First-principles data

Task: estimate the r2SCAN meta-GGA result for In3Ga4SbAs6 (space group Cm) (+2% biaxial strain in the (001) plane, other dimensions held).
Answer: nearest-neighbor distance averaged over all atoms 2.540 Å, shortest Ga nearest-neighbour distance 2.474 Å and first-shell Ga bond distance (max.) 2.660 Å

Task: estimate the r2SCAN meta-GGA result for SrCoCuZn (space group R3m) (on the lattice of SrPdCuZn).
Answer: nearest-neighbor distance averaged over all atoms 2.625 Å and Co-site bond length averaged over the 6 nearest neighbours 2.553 Å

Task: estimate the r2SCAN meta-GGA result for Zr2Te (space group Cmcm) (+3% biaxial strain in the (010) plane, other dimensions held).
Answer: nearest-neighbor distance averaged over all atoms 3.053 Å, shortest Zr nearest-neighbour distance 3.026 Å and first-shell Zr bond distance (max.) 3.285 Å

Task: estimate the r2SCAN meta-GGA result for Ag₄Au₃Sr₂ (space group Fmmm, No. 69) (uniaxially strained by +1.5% along [001], zero transverse strain).
Answer: nearest-neighbor distance averaged over all atoms 2.892 Å, shortest Sr nearest-neighbour distance 3.281 Å and first-shell Sr bond distance (max.) 3.850 Å

Q: What does r2SCAN meta-GGA give for Ga₂Ni₂LaMg (space group P3̄m1, No. 164) (ε_biax = +2.4% in the (0001) plane, all other strains zero)?
A: The nearest-neighbor distance averaged over all atoms is 2.617 Å, the shortest Mg nearest-neighbour distance is 2.682 Å and the first-shell Mg bond distance (max.) is 2.868 Å.

Task: estimate the r2SCAN meta-GGA result for eta-AuSn4 (space group Ccce) (+2% biaxial strain in the (001) plane, other dimensions held).
Answer: nearest-neighbor distance averaged over all atoms 2.916 Å, shortest Sn nearest-neighbour distance 2.916 Å and first-shell Sn bond distance (max.) 3.126 Å

Task: estimate the r2SCAN meta-GGA result for Cu₂Ca₃O₅ (space group Immm, No. 71) (ε_biax = +1% in the (010) plane, all other strains zero).
Answer: nearest-neighbor distance averaged over all atoms 2.069 Å, shortest O nearest-neighbour distance 1.904 Å and first-shell O bond distance (max.) 1.958 Å

Task: estimate the r2SCAN meta-GGA result for BiFePb₂O₆ (space group Fm3̄m, No. 225) (remark: doubtful).
Answer: nearest-neighbor distance averaged over all atoms 2.175 Å

Task: estimate the DFT (PBEsol) result for Sn₂Fe₅Si (space group Cmmm, No. 65) (uniaxially strained by +3% along [010], zero transverse strain) (remark: not the ground state).
Answer: nearest-neighbor distance averaged over all atoms 2.491 Å, shortest Sn nearest-neighbour distance 2.670 Å and first-shell Sn bond distance (max.) 3.147 Å

Q: What does r2SCAN meta-GGA give for Hg2Cd2S3Se (space group P4/mmm) (on the lattice of Pb2Cd2S3Se)?
A: The nearest-neighbor distance averaged over all atoms is 2.872 Å and the Hg-site bond length averaged over the 6 nearest neighbours is 2.897 Å.

Q: What does r2SCAN meta-GGA give for Ba₃P₂O₂Se₆ (space group P3̄m1, No. 164) (in the Ba₃P₂O₂S₆ lattice)?
A: The nearest-neighbor distance averaged over all atoms is 2.111 Å and the mean first-shell distance at the Se site is 2.183 Å.

Q: What does DFT (PBEsol) give for NbTaFeO₆ (space group Cm, No. 8) (UUD spin structure)?
A: The nearest-neighbor distance averaged over all atoms is 1.875 Å.